Simulation summary

Calculations on YMgCo2Ge2 in P-3m1 with r2SCAN meta-GGA yield a Ge 4p PDOS per atom integrated over occupied states of 3.4 and a normalized first moment of the occupied Ge 4p projected density of states about E_F of -3.35 eV.
With r2SCAN+rVV10, we obtain for Sn₃SbSe₆ in P2₁/m a mean atoms-in-molecules (AIM) basin volume for Sn of 21.0 Å3, a mean atoms-in-molecules (AIM) basin volume for Sb of 21.8 Å3 and a mean atoms-in-molecules (AIM) basin volume for Se of 31.0 Å3.
Calculations on the Y-Pd-Ga-Sn compound Y₂Pd₄GaSn₃ in P4̄m2 with r2SCAN meta-GGA yield an interband contribution to ε_2 at 0.5 eV of 64, an interband contribution to ε_2 at 0.75 eV of 40, an interband contribution to ε_2 at 1 eV of 27, an interband contribution to ε_2 at 1.25 eV of 18, an interband contribution to ε_2 at 1.5 eV of 14 and an interband contribution to ε_2 at 2 eV of 10.
Calculations on the yttrium iridium germanide Y₅Ir₄Ge₁₀ in P4/mbm with r2SCAN meta-GGA yield a mean atoms-in-molecules (AIM) basin volume for Y of 15.3 Å3, a mean atoms-in-molecules (AIM) basin volume for Ir of 23.1 Å3 and a mean atoms-in-molecules (AIM) basin volume for Ge of 19.5 Å3.